DFT results

| formula | system | theory | remark | ΔBE(Hf 4f7/2) vs. the substrate peak [eV] |
|---|---|---|---|---|
| bare monoclinic HfO2(001) | surface Hf atom (bonded to 5 O and H; 0.9 Å below the adsorbate-free surface's top heavy atom; one of 2 alike) beside reacted GeH4 (split into GeH3 (on O) and H (on Hf)), coverage 0.95 per nm² | PBEsol ΔSCF on r²SCAN+rVV10 geometries | its lab check passed, but had no case like this; the surface is metastable, as it has a lower form; other products may be lower; less sure for a transition metal in a compound | 0.01 |